1. SiO2 [#182]: DFT (r2SCAN) mean electron mass 0.57 electron masses [measured: SiO2 (amorphous): electron mass 0.5 m_e (film, tunnelling effective mass, thermally grown thin oxide, Fowler-Nordheim tunnelling)]
2. RbSrCoO3 [#64]: PBE+U net moment 0.0 μB per atom
3. Nd2NiO4 [#139], under 9 GPa pressure: DFT-PBE (remark: not the ground state; doubtful) density of states within about 0.2 eV of the Fermi level 0.515 states/eV per atom, spin polarisation near the Fermi level 48.83 %
4. ordered In0.5Al0.5Sb [#160]: DFT-PBE bulk modulus 42 GPa
5. C9Si7 [#6]: DFT-PBEsol energy of formation 0.4 eV per atom
6. ordered FeS0.5Te0.5, 2D sheet, uniaxial ΔL/L0 = +2.4% along the in-plane direction orthogonal to a shortest lattice vector: DFT-PBEsol (remark: doubtful) work function 4.4 eV
7. SbSe3 [#123], strained +3.6% in shear between [001] and [100]: DFT (r2SCAN) lowest optical phonon at the zone centre (negative if imaginary) 42.69 cm⁻¹
8. Ni2Ag3Cu2Ga [Pmmm]: DFT-PBE longest distance from Cu to its first shell of neighbours 2.789 Å
9. AlB2-type TiB2 [P6/mmm]: DFT (LDA) density of states within about 0.2 eV of the Fermi level 0.123 states/eV per atom
10. GaTaC2 [#186]: rSCAN hole mass (harmonic mean over directions) 0.979 m_e
11. ordered In0.5Sc0.5N [#156]: DFT (LDA) bulk modulus 143 GPa
12. BaBe3O4 [#190]: DFT (r2SCAN) mean electron mass 0.52 electron masses